formula; space group; case; theory; result
LaAgAl6; P4/mmm; on the lattice of SrAgAl6; r2SCAN-L; density of states within about 0.2 eV of the Fermi level 0.297 states/eV per atom
trigonal Ga4N3As; P3m1; under uniaxial strain of +3% in the [1-100] direction, other dimensions fixed; PBEsol; "density of states within about 0.2 eV of the Fermi level 0.114 states/eV per atom; energy relative to the unstrained cell 7.397 meV/atom; uniaxial stress, positive in tension 5.865 GPa"
TeOBr2I2; C2/m; on the lattice of WOBr2I2; r2SCAN; density of states within about 0.2 eV of the Fermi level 0.653 states/eV per atom
rhombohedral HgGaSSe; R3m; -; HSE06+D3(BJ); density of states within about 0.2 eV of the Fermi level 0.432 states/eV per atom
orthorhombic Hf2ZrN; Cmmm; under uniaxial strain of +1.2% in the [010] direction; rMS-RPBEl; "density of states within about 0.2 eV of the Fermi level 0.436 states/eV per atom; mean Fermi velocity 3.976 10⁵ m/s; energy relative to the unstrained cell 1.582 meV/atom; uniaxial stress, positive in tension 2.431 GPa"
cubic CuZn3Te4; P-43m; -; PBEsol; density of states within about 0.2 eV of the Fermi level 0.469 states/eV per atom
orthorhombic ordered Sn0.25Si0.75; Pmma; under uniaxial strain of -3% in the [001] direction; r2SCAN; "density of states within about 0.2 eV of the Fermi level 0.097 states/eV per atom; energy relative to the unstrained cell 6.660 meV/atom; uniaxial stress, positive in tension -2.976 GPa"
cubic MnFe7; Fm-3m; -; WC; "density of states within about 0.2 eV of the Fermi level 1.422 states/eV per atom; spin polarisation near the Fermi level -33.50 %; largest spin moment on one atom 2.821 μB"